single-layer NbOI2 sheet with the NbOI2-type lattice, at +2% strain along the halogen-bridged axis with the other axis held, in a form with no polar shift, on the polar form's lattice; r2SCAN+rVV10 (remark: not checked against measurements); energy relative to the polar form 19.52 meV per 8-atom cell